First-principles data

With PBE, we obtain for Gd4Cu2S7 (space group C2/m) a largest atomic moment of 6.86 μB, a magnetisation of 0.00 T and a lead of parallel spins over the best other order of -5 meV per magnetic atom.

Calculations on ahrensite (Fe$_{2}$SiO$_{4}$) with HSE06 yield a largest atomic moment of 3.50 μB, a magnetisation of 0.00 T and a lead of parallel spins over the best other order of -5 meV per magnetic atom. When Fe2SiO4 (fayalite, Pnma) is measured, the ordered moment is 3.88 μB (for Fe, 10 K, M1 site, canted, neutron diffraction).

With r2SCAN+U+rVV10, we obtain for Co3Te2O10 (space group C2/m) a largest atomic moment of 2.57 μB, a magnetisation of 0.00 T and a lead of parallel spins over the best other order of -5.7 meV per magnetic atom.

With r2SCAN+rVV10, we obtain for Li2CoVO4 (space group Pc) a largest atomic moment of 2.30 μB, a magnetisation of 0.27 T and a lead of parallel spins over the best other order of 9 meV per magnetic atom.

With r2SCAN+rVV10, we obtain for inverse spinel NiAl$_{2}$O$_{4}$ (space group Imma, orthorhombic) a largest atomic moment of 1.63 μB, a magnetisation of 0.00 T and a lead of parallel spins over the best other order of -11 meV per magnetic atom.

With r2SCAN, we obtain for K$_{3}$CrMn$_{2}$P$_{3}$ (space group Pmmn, orthorhombic) a largest atomic moment of 3.86 μB, a magnetisation of 0.00 T, a size of the spin polarisation at Fermi level of 0.0 % and a lead of parallel spins over the best other order of -375.2 meV per magnetic atom.

With r2SCAN, we obtain for BaAuSn (space group P6$_{3}$/mmc, hexagonal) a largest atomic moment of 0.06 μB, a magnetisation of 0.03 T, a size of the spin polarisation at Fermi level of 61 % and a lead of parallel spins over the best other order of 7 meV per magnetic atom.

Calculations on FeNi2Pd (space group I4/mmm) with r2SCAN yield a largest atomic moment of 3.25 μB, a magnetisation of 1.15 T, a size of the spin polarisation at Fermi level of 66 % and a lead of parallel spins over the best other order of 113 meV per magnetic atom.

Calculations on Ni$_{3}$O$_{3}$(OH) (space group C2/m, monoclinic) with r2SCAN+U yield a largest atomic moment of 1.66 μB, a magnetisation of 0.16 T and a lead of parallel spins over the best other order of -77 meV per magnetic atom.

Calculations on Fe$_{3}$Pd (space group R-3m, rhombohedral) with r2SCAN yield a largest atomic moment of 3.01 μB, a magnetisation of 2.04 T, a size of the spin polarisation at Fermi level of 47 % and a lead of parallel spins over the best other order of 168 meV per magnetic atom.

Calculations on Fe$_{23}$B$_{3}$C$_{3}$ (space group R3m, rhombohedral) with r2SCAN yield a largest atomic moment of 3.09 μB, a magnetisation of 2.25 T, a size of the spin polarisation at Fermi level of 40 % and a lead of parallel spins over the best other order of 46 meV per magnetic atom.

Calculations on BaCrSe$_{3}$ (space group P2$_{1}$/c, monoclinic) with r2SCAN+rVV10 (remark: the magnetic order is undecided) yield a largest atomic moment of 2.89 μB, a magnetisation of 0.25 T and a lead of parallel spins over the best other order of 0.0 meV per magnetic atom.